DFT results

## CrCuSi2Te6 (No. 146)
DFT-LDA results
remark: doubtful: it includes the strain energy of another functional's geometry
mixing enthalpy with respect to R-3 CrSiTe3 and R-3 CuSiTe3: 15.77 meV atom⁻¹

## HfZrMoNi (P4mm)
GGA-PBEsol results
single-crystal elastic constant C13: 105.2 GPa
single-crystal elastic constant C33: 242.8 GPa
single-crystal elastic constant C44: 48.10 GPa
νH: 0.347
polycrystalline longitudinal sound velocity: 4.695 km/s
transverse wave speed cT in a polycrystalline solid: 2.275 km/s

## ZnTeO4 (P2/c), +2.4% biaxial strain in the (010) plane
r²SCAN+D3(BJ)-ATM+SOC results
strain energy: 10.87 meV atom⁻¹
⟨σ∥⟩ (tension positive): 6.431 GPa

## AcKSe2 (No. 166), -3% biaxial strain in the (0001) plane
RS-DDH results
calculated smallest valence-to-conduction band gap at the same k-point: 3.895 eV

## AgCu (No. 166)
PET-OMAD-S (machine-learned potential) results
GH: 41.45 GPa
Hill Young's modulus EH: 112.6 GPa
single-crystal elastic constant C11: 200.6 GPa
single-crystal elastic constant C12: 104.0 GPa
single-crystal elastic constant C13: 92.01 GPa
single-crystal elastic constant C33: 209.6 GPa

## In2AlAsSb2 (No. 44)
SevenNet-0+D3(BJ) (machine-learned potential) results
max. Γ phonon freq. (computed cell): 304.0 cm-1

## Ag2ZnSiS3Se (No. 8)
MACE-MPA-0 (machine-learned potential) results
bulk modulus B0: 55 GPa

## Y2CF2 (P-3m1)
HSE06 hybrid DFT results
calculated smallest valence-to-conduction band gap at the same k-point: 2.170 eV